Computed values

Crystal, System, Functional, Remark, Specific surface energy (mean of both faces) [J/m2], E − E(bulk monoclinic P21/c) [meV per cation], Energy of the uncleaved crystal above the bulk monoclinic phase (space group P21/c) [meV per cation], Magnitude of the vacuum-level step across the film [eV]
unsupported (201) nanosheet comprising 12 cationic layers of antipolar Pbca-HfO2, "indexed with a = 10.0 Å, b = 5.2 Å, c = 5.0 Å, no adsorbates", PBEsol on r2SCAN+rVV10 geometries, not checked against measurements, 1.6, 351.2, 42.3, 0.00